| Compound | Symmetry | Functional | Result |
|---|---|---|---|
| NiLa2GeO6 | C2/m | r2SCAN+U | ΔH_f -2.8 eV per atom |
| La2YPt2 | P4/mbm | r²SCAN | bare intraband plasma frequency ħω_p 2.83 eV; lowest bare plasma energy over all polarisations 2.78 eV; lowest volume plasmon energy E_p 11.25 eV; localized surface plasmon resonance quality factor −ε_1/ε_2 at 633 nm 0.48; solar absorptivity of the opaque material 41 %; T_lum (film thickness 10 nm) 37 % |